Calculated properties

Within r²SCAN, tetragonal Ni14PtV (space group P4/mmm, No. 123) is found to have a magnetic moment of 0.4 μ_B/atom.
orthorhombic Ba2Cr3La3O15Ti2 (space group Cmmm, No. 65) was studied in r²SCAN+U, where its magnetic moment equals 0.0 μ_B/atom.
La4Cu3Au (space group Pmm2) was studied in r²SCAN, where its magnetic moment equals 0.0 μ_B/atom.
Within r²SCAN+U, triclinic CaCr2O8P2 (space group P-1, No. 2) is found to have a magnetic moment of 0.0 μ_B/atom.
cubic Al20CeCr2 (space group Fd-3m, No. 227) was studied in r²SCAN, where its magnetic moment equals 0.1 μ_B/atom.
CuH10As4O16 (space group P-1) was studied in r²SCAN+rVV10, where its magnetic moment equals 0.0 μ_B/atom.
Within r²SCAN+U, monoclinic CuO12P2Rb2V2 (space group P21/c, No. 14) is found to have a magnetic moment of 0.1 μ_B/atom.
orthorhombic InPY3 (space group Pnma, No. 62) was studied in r²SCAN+rVV10, where its magnetic moment equals 0.2 μ_B/atom.
Tl2Cu3RuF12 (space group C2/m) was studied in r²SCAN+U, where its magnetic moment equals 0.2 μ_B/atom.
CuCr2O7·2H2O (space group P21/c) was studied in r²SCAN+rVV10, where its magnetic moment equals 0.1 μ_B/atom.
Within r²SCAN+U, Rb6CuSi2O8 (space group P-1) is found to have a magnetic moment of 0.0 μ_B/atom.
Within r²SCAN, rhombohedral Fe9Ta2Y (space group R-3m, No. 166) is found to have a magnetic moment of 1.5 μ_B/atom.
monoclinic CeK3Se6Zr2 (space group C2/m, No. 12) was studied in r²SCAN+rVV10, where its magnetic moment equals 0.0 μ_B/atom.
Tl2FeCrF6 (space group I4/mmm) was studied in r²SCAN+U, where its magnetic moment equals 0.0 μ_B/atom.
Within r²SCAN+rVV10, CuNiMnSe3 (space group P21/m) is found to have a magnetic moment of 0.4 μ_B/atom.
CaVSi4O11 (space group Pna21) was studied in r²SCAN+U, where its magnetic moment equals 0.0 μ_B/atom.